When Hf<sub>4</sub>GeP<sub>7</sub> [No. 6] is calculated with r²SCAN, the electron occupation of the 5d subshell per hafnium atom is 3.1, the mean energy of the filled hafnium 5d states measured from the Fermi level is -3.60 eV, the electron occupation of the 4s subshell per germanium atom is 1.3, the mean energy of the filled germanium 4s states measured from the Fermi level is -8.84 eV, the electron occupation of the 4p subshell per germanium atom is 2.7 and the electron occupation of the 3p subshell per phosphorus atom is 3.6.
When CuSO<sub>4</sub>·H<sub>2</sub>O [No. 2] is calculated with r²SCAN+U, the electron occupation of the 2p subshell per oxygen atom is 5.0 and the O 2p-band center vs. VBM (occupied states) is -3.41 eV.
When NiRuPt6 [C2/m] is calculated with r²SCAN, the electron occupation of the 3d subshell per nickel atom is 8.7, the mean energy of the filled nickel 3d states measured from the Fermi level is -2.12 eV, the electron occupation of the 4d subshell per ruthenium atom is 7.1, the mean energy of the filled ruthenium 4d states measured from the Fermi level is -2.99 eV, the electron occupation of the 5d subshell per platinum atom is 8.9 and the mean energy of the filled platinum 5d states measured from the Fermi level is -3.60 eV.
We ran r²SCAN on Ho [R-3m] and found that its electron occupation of the 5d subshell per holmium atom is 2.1 and its mean energy of the filled holmium 5d states measured from the Fermi level is -1.08 eV.
When PdRb<sub>2</sub>Se<sub>2</sub> [No. 71] is calculated with r²SCAN+rVV10, the electron occupation of the 4p subshell per rubidium atom is 6.0, the Rb 4p-band center vs. VBM (occupied states) is -11.15 eV, the electron occupation of the 4d subshell per palladium atom is 9.1, the Pd 4d-band center vs. VBM (occupied states) is -2.24 eV, the electron occupation of the 4p subshell per selenium atom is 4.9 and the Se 4p-band center vs. VBM (occupied states) is -2.06 eV.
We ran r²SCAN+U on Ta<sub>2</sub>TiO<sub>6</sub> [No. 12] and found that its electron occupation of the 3d subshell per titanium atom is 2.2, its mean energy of the filled titanium 3d states measured from the Fermi level is -3.43 eV, its electron occupation of the 5d subshell per tantalum atom is 2.4, its mean energy of the filled tantalum 5d states measured from the Fermi level is -7.35 eV, its electron occupation of the 2p subshell per oxygen atom is 4.9 and its mean energy of the filled oxygen 2p states measured from the Fermi level is -6.48 eV.
We ran r²SCAN+U on PuAc<sub>6</sub>O<sub>12</sub> [No. 148] and found that its electron occupation of the 6d subshell per actinium atom is 1.1, its Ac 6d-band center vs. VBM (occupied states) is -2.01 eV, its electron occupation of the 5f subshell per actinium atom is 0.4, its Ac 5f-band center vs. VBM (occupied states) is -1.38 eV, its electron occupation of the 6d subshell per plutonium atom is 1.6 and its Pu 6d-band center vs. VBM (occupied states) is -3.24 eV.
When AgGdPbSe<sub>3</sub> [No. 11] is calculated with r²SCAN+rVV10, the electron occupation of the 4d subshell per silver atom is 9.8, the Ag 4d-band center vs. VBM (occupied states) is -3.87 eV, the electron occupation of the 6s subshell per lead atom is 2.0, the Pb 6s-band center vs. VBM (occupied states) is -7.35 eV, the electron occupation of the 6p subshell per lead atom is 1.5 and the electron occupation of the 5d subshell per gadolinium atom is 1.9.
We ran r²SCAN+rVV10 on In<sub>2</sub>HgCs<sub>2</sub>Cl<sub>6</sub> [No. 2] and found that its electron occupation of the 5p subshell per indium atom is 1.5, its electron occupation of the 3p subshell per chlorine atom is 5.5 and its Cl 3p-band center vs. VBM (occupied states) is -2.24 eV.
We ran r²SCAN+rVV10 on AlGePo [No. 166] and found that its electron occupation of the 3p subshell per aluminum atom is 1.8, its Al 3p-band center vs. VBM (occupied states) is -4.65 eV, its electron occupation of the 4s subshell per germanium atom is 1.3, its Ge 4s-band center vs. VBM (occupied states) is -8.98 eV, its electron occupation of the 4p subshell per germanium atom is 2.8 and its Ge 4p-band center vs. VBM (occupied states) is -3.20 eV.
We ran r²SCAN+rVV10 on Li<sub>2</sub>Cs<sub>2</sub>SiSe<sub>4</sub> [No. 2] and found that its electron occupation of the 5p subshell per cesium atom is 6.0, its Cs 5p-band center vs. VBM (occupied states) is -7.93 eV, its electron occupation of the 3p subshell per silicon atom is 2.3, its electron occupation of the 4p subshell per selenium atom is 5.0 and its Se 4p-band center vs. VBM (occupied states) is -1.52 eV.
When C<sub>16</sub>H<sub>20</sub>N<sub>10</sub>O<sub>4</sub>S<sub>2</sub>Zn [No. 2] is calculated with r²SCAN+rVV10, the electron occupation of the 3d subshell per zinc atom is 10, the Zn 3d-band center vs. VBM (occupied states) is -4.43 eV, the electron occupation of the 2p subshell per carbon atom is 2.5, the C 2p-band center vs. VBM (occupied states) is -5.07 eV, the electron occupation of the 2p subshell per oxygen atom is 4.9 and the O 2p-band center vs. VBM (occupied states) is -4.02 eV.
When InTi<sub>2</sub> [No. 139] is calculated with r²SCAN, the electron occupation of the 3d subshell per titanium atom is 2.9, the mean energy of the filled titanium 3d states measured from the Fermi level is -1.15 eV, the electron occupation of the 5s subshell per indium atom is 1.2, the mean energy of the filled indium 5s states measured from the Fermi level is -6.05 eV, the electron occupation of the 5p subshell per indium atom is 2.6 and the mean energy of the filled indium 5p states measured from the Fermi level is -2.61 eV.
We ran r²SCAN on EuNa<sub>2</sub>P<sub>4</sub>O<sub>12</sub> [No. 125] and found that its electron occupation of the 2p subshell per oxygen atom is 4.6 and its O 2p-band center vs. VBM (occupied states) is -7.89 eV.
When Y4In3Ga [P4/mmm] is calculated with r²SCAN, the electron occupation of the 4d subshell per yttrium atom is 2.1, the mean energy of the filled yttrium 4d states measured from the Fermi level is -2.11 eV, the electron occupation of the 5s subshell per indium atom is 1.2, the mean energy of the filled indium 5s states measured from the Fermi level is -5.95 eV, the electron occupation of the 5p subshell per indium atom is 2.2 and the mean energy of the filled indium 5p states measured from the Fermi level is -2.29 eV.
When CsSbO(OH)4 [P-1] is calculated with r²SCAN, the electron occupation of the 5p subshell per cesium atom is 6.0, the Cs 5p-band center vs. VBM (occupied states) is -5.54 eV, the electron occupation of the 5s subshell per antimony atom is 0.7, the Sb 5s-band center vs. VBM (occupied states) is -7.93 eV, the electron occupation of the 5p subshell per antimony atom is 1.1 and the Sb 5p-band center vs. VBM (occupied states) is -4.34 eV.
We ran r²SCAN+rVV10 on Ta<sub>2</sub>Ag<sub>3</sub>K<sub>3</sub>S<sub>8</sub> [No. 15] and found that its electron occupation of the 3p subshell per potassium atom is 6.0, its K 3p-band center vs. VBM (occupied states) is -13.38 eV, its electron occupation of the 4d subshell per silver atom is 9.7, its Ag 4d-band center vs. VBM (occupied states) is -3.54 eV, its electron occupation of the 5d subshell per tantalum atom is 3.8 and its electron occupation of the 3p subshell per sulfur atom is 4.7.
When Ga<sub>2</sub>In<sub>2</sub>Y<sub>5</sub> [No. 64] is calculated with r²SCAN, the electron occupation of the 4s subshell per gallium atom is 1.1, the mean energy of the filled gallium 4s states measured from the Fermi level is -6.24 eV, the electron occupation of the 4p subshell per gallium atom is 2.6 and the mean energy of the filled gallium 4p states measured from the Fermi level is -1.63 eV.
We ran r²SCAN+U on V<sub>4</sub>LaSr<sub>3</sub>O<sub>12</sub> [No. 87] and found that its electron occupation of the 2p subshell per oxygen atom is 5.0 and its mean energy of the filled oxygen 2p states measured from the Fermi level is -4.53 eV.
When Ir<sub>2</sub>TiScLa [No. 119] is calculated with r²SCAN, the electron occupation of the 3d subshell per titanium atom is 2.7, the mean energy of the filled titanium 3d states measured from the Fermi level is -2.14 eV, the electron occupation of the 5d subshell per iridium atom is 8.1 and the mean energy of the filled iridium 5d states measured from the Fermi level is -3.06 eV.
We ran r²SCAN on Ga<sub>3</sub>MnSc<sub>2</sub> [No. 69] and found that its electron occupation of the 4p subshell per gallium atom is 2.5 and its mean energy of the filled gallium 4p states measured from the Fermi level is -3.07 eV.
We ran r²SCAN+rVV10 on C20H22N4O6S2 [P-1] and found that its electron occupation of the 2p subshell per nitrogen atom is 3.1, its N 2p-band center vs. VBM (occupied states) is -4.41 eV, its electron occupation of the 3p subshell per sulfur atom is 2.7 and its S 3p-band center vs. VBM (occupied states) is -4.66 eV.
We ran r²SCAN on PtRhLa<sub>2</sub>P<sub>2</sub> [No. 187] and found that its electron occupation of the 5d subshell per platinum atom is 8.9, its mean energy of the filled platinum 5d states measured from the Fermi level is -3.70 eV, its electron occupation of the 3p subshell per phosphorus atom is 3.7 and its mean energy of the filled phosphorus 3p states measured from the Fermi level is -3.49 eV.
When Ag<sub>2</sub>CsClF<sub>2</sub> [No. 11] is calculated with r²SCAN+rVV10, the electron occupation of the 2p subshell per fluorine atom is 5.8 and the F 2p-band center vs. VBM (occupied states) is -2.11 eV.
When CuPt<sub>3</sub>Ni<sub>2</sub> [No. 123] is calculated with r²SCAN, the electron occupation of the 3d subshell per nickel atom is 8.7, the mean energy of the filled nickel 3d states measured from the Fermi level is -2.16 eV, the electron occupation of the 5d subshell per platinum atom is 9.0, the mean energy of the filled platinum 5d states measured from the Fermi level is -3.53 eV, the electron occupation of the 3d subshell per copper atom is 9.7 and the mean energy of the filled copper 3d states measured from the Fermi level is -2.48 eV.
We ran r²SCAN+rVV10 on InPb<sub>2</sub>Na<sub>2</sub>Br<sub>7</sub> [No. 44] and found that its electron occupation of the 6s subshell per lead atom is 2.0, its Pb 6s-band center vs. VBM (occupied states) is -6.90 eV, its electron occupation of the 6p subshell per lead atom is 1.4, its electron occupation of the 5s subshell per indium atom is 2.0, its In 5s-band center vs. VBM (occupied states) is -2.70 eV and its electron occupation of the 5p subshell per indium atom is 0.7.
We ran r²SCAN on Cu<sub>4</sub>CaSr<sub>2</sub>O<sub>8</sub> [No. 65] and found that its electron occupation of the 3d subshell per copper atom is 9.1, its mean energy of the filled copper 3d states measured from the Fermi level is -3.02 eV, its electron occupation of the 2p subshell per oxygen atom is 5.2 and its mean energy of the filled oxygen 2p states measured from the Fermi level is -3.09 eV.
When Bi<sub>4</sub>Au<sub>2</sub>Sr [No. 65] is calculated with r²SCAN+rVV10, the electron occupation of the 5d subshell per gold atom is 9.7, the mean energy of the filled gold 5d states measured from the Fermi level is -4.54 eV, the electron occupation of the 6s subshell per bismuth atom is 1.9, the mean energy of the filled bismuth 6s states measured from the Fermi level is -10.83 eV, the electron occupation of the 6p subshell per bismuth atom is 3.3 and the mean energy of the filled bismuth 6p states measured from the Fermi level is -2.75 eV.
We ran r²SCAN on Zn<sub>3</sub>NiSr<sub>2</sub>Ge<sub>4</sub> [No. 115] and found that its electron occupation of the 4p subshell per germanium atom is 3.6 and its mean energy of the filled germanium 4p states measured from the Fermi level is -2.88 eV.
When AgB<sub>4</sub>O<sub>6</sub>F [No. 5] is calculated with r²SCAN, the electron occupation of the 4d subshell per silver atom is 10, the Ag 4d-band center vs. VBM (occupied states) is -0.61 eV, the electron occupation of the 2p subshell per boron atom is 1.1, the B 2p-band center vs. VBM (occupied states) is -6.18 eV, the electron occupation of the 2p subshell per oxygen atom is 4.9 and the O 2p-band center vs. VBM (occupied states) is -4.32 eV.
When SnAu<sub>3</sub>Ag [No. 63] is calculated with r²SCAN, the electron occupation of the 5p subshell per tin atom is 2.9 and the mean energy of the filled tin 5p states measured from the Fermi level is -4.08 eV.
We ran r²SCAN on Sc<sub>4</sub>CNS<sub>2</sub> [No. 164] and found that its electron occupation of the 3p subshell per sulfur atom is 4.8 and its mean energy of the filled sulfur 3p states measured from the Fermi level is -4.58 eV.